Simulation summary

M-type YTaO<sub>4</sub>, Mo substituting for Y (Mo<sub>Y</sub>), site fraction 1/8 by r2SCAN+D3(BJ)-ATM → net spin moment of the cell 3 μB, largest spin moment on one atom 1.919 μB
ordered PbS<sub>0.5</sub>Te<sub>0.5</sub>(11-20) surface (R3m, No. 160), thickness t = 12.8 Å by r2SCAN+rVV10+SOC (remark: doubtful: it includes the strain energy of another functional's geometry) → surface energy 0.4 J/m²
Sc4In3N7 (Imm2), Pb substituting for In (site 3 of 3), 1 in 6 by DFT-PBEsol → substitution energy 2.3 eV
Pd<sub>4</sub>P(001) surface (I4<sub>1</sub>/a, No. 88), thickness t = 5.6 Å by mBEEF → work function 4.7 eV
Sc<sub>2</sub>AsS(11-20) surface (R-3m, No. 166), thickness t = 9.3 Å by DFT-r2SCAN → mean distance to the nearest neighbour 2.583 Å, distance between the film's outermost nuclei 7.952 Å, shortest distance between two atoms 2.491 Å
Pb3O4 (P42/mbc), Au substituting for Pb (3-fold site), 1 in 12 by DFT-r2SCAN → lattice constant c 6.851 Å, mean distance from the doped site to its 3 nearest neighbours 2.037 Å, change in volume per atom -2.175 %
Cd7HgS2Se6 (P3m1), neutral Cd vacancy (site 2 of 3), 32-atom cell by r2SCAN+D3(BJ) (remark: doubtful: the moment doesn't fit the electron count, so bands are partly filled on this k-mesh) → net spin moment of the cell 0.715 μB, largest spin moment on one atom 0.122 μB
Al3B4N7 (R3m) by AM05 → computed widest gap near the Fermi level 2.988 eV, computed gap between filled and empty levels 2.988 eV
Ta4Rh (I4/m), (110) surface, 10.1 Å film by DFT-HSE06 → density of states within about 0.2 eV of the Fermi level 0.897 states/eV per atom
ScPtGaAl(110) surface (Cmc2<sub>1</sub>, No. 36), thickness t = 11.5 Å by DFT-PBEsol → work function 3.4 eV
Sc5GaTe4 (I4/m) by r2SCAN+SOC → density of states within about 0.4 eV of the Fermi level 0.498 states/eV per atom
ordered Ga<sub>0.25</sub>Al<sub>0.75</sub>P<sub>0.5</sub>As<sub>0.5</sub> (R3m, No. 160) by DFT-HSE06 → computed widest gap near the Fermi level 2.120 eV, computed gap between filled and empty levels 2.120 eV
Mg<sub>3</sub>La<sub>3</sub>Ir<sub>2</sub>Au (P-62m, No. 189) by PET-OMAD-S (machine-learned potential) → bulk modulus 74 GPa
VMo<sub>4</sub>GeSi<sub>2</sub>(101) surface (I4/mcm, No. 140), thickness t = 4.3 Å by DFT-PBEsol → density of states within about 0.2 eV of the Fermi level 0.614 states/eV per atom
Rb2PtBr2I4 (I4/mmm), neutral Rb interstitial, 36-atom cell by DFT-HSE06 → computed widest gap near the Fermi level 1.101 eV, computed gap between filled and empty levels 0.000 eV
ordered Hf<sub>0.6</sub>Ti<sub>0.4</sub>Se<sub>1.8</sub>Te<sub>0.2</sub> (P3m1, No. 156), neutral Hf-site vacancy (V<sub>Hf</sub>) (site 1 of 3), supercell size: 45 atoms, reference: pure elements by r2SCAN+SOC (remark: doubtful: it includes the strain energy of another functional's geometry) → formation energy 7.7 eV
TiNb2As (P1), neutral Nb vacancy (14-fold site), 32-atom cell by DFT-HSE06 → density of states within about 0.4 eV of the Fermi level 0.587 states/eV per atom
ZrRuIn, (010) slab, thickness ≈ 12 Å, indexed as {001} in the underlying tetragonal cell, Ga substituted for the outermost In by DFT-HSE06 → computed band gap 0.0 eV
Ca<sub>2</sub>Ta<sub>2</sub>O<sub>7</sub> (Fd-3m, No. 227), Ga substituting for Ca (Ga<sub>Ca</sub>), site fraction 1/8 by SG4 → computed widest gap near the Fermi level 2.785 eV, computed gap between filled and empty levels 0.000 eV
Pt<sub>2</sub>Ni(001) surface (I4/mmm, No. 139), thickness t = 11.0 Å by DFT-PBEsol (remark: doubtful) → magnetocrystalline anisotropy (positive for an easy axis) -0.104 meV/atom, magnetocrystalline anisotropy per area of the film (positive for an easy axis) -1.350 mJ/m²
ordered Ba<sub>0.5</sub>Ca<sub>0.5</sub>ZnSn(11-20) surface (P-3m1, No. 164), thickness t = 7.0 Å by optPBE-vdW → density of states within about 0.2 eV of the Fermi level 0.477 states/eV per atom
Ca<sub>4</sub>MgGa<sub>3</sub> (P4/mmm, No. 123) by DFT (LDA) → density of states within about 0.4 eV of the Fermi level 0.501 states/eV per atom
LaZnHfAs<sub>3</sub> (P2<sub>1</sub>/m, No. 11) by HSE12s → density of states within about 0.4 eV of the Fermi level 0.091 states/eV per atom
HMnCl3 (P-1), sheet, 2 layers by r2SCAN+rVV10 (remark: not the ground state) → height between the outermost atoms 10.82 Å, mean spacing of the layers 6.710 Å